rock-salt hafnium monocarbide, substitutional Sr on the Hf site, substitution level 1/16 by r2SCAN meta-GGA => unit-cell parameter a 4.676 Å, mean dopant-site bond length (CN = 6) 2.470 Å, volume change per atom 2.717 %
LiMgCl2Br (P21/m), (010) surface, 5.6 Å film by r²SCAN+D3(BJ) => EA 2.1 eV
trigonal ZrPtSe2Te2 (P3m1), neutral Zr vacancy defect (next to 3 Se and 3 Te), relative to the pure elements, supercell of 36 atoms by rVV10 => formation energy 4.4 eV
Co3Pt2Ni4, (100)-cut slab, ~11 Å thick, indexed on the ordered crystal's axes, outermost Ni replaced by Ru by DFT (PBEsol) => work function φ 4.7 eV
tetragonal V5GaGe2 (I4/mcm), (101) facet, film thickness 8.5 Å by HSE06 hybrid DFT => work function φ 4.3 eV
SnSi2 (P2/m), neutral H interstitial, 24-atom cell by HSE06 hybrid DFT => theoretical highest occupied to lowest unoccupied eigenvalue gap 0.000 eV
tetragonal RuPtO4 (I41md), neutral Ru vacancy defect, relative to the pure elements, supercell of 24 atoms by HSE06 hybrid DFT (remark: doubtful: it includes the strain energy of another functional's geometry) => formation energy 6.1 eV
monoclinic FePTe (P21/c), (001) facet, film thickness 8.2 Å by DFT (PBEsol) => work function φ 4.7 eV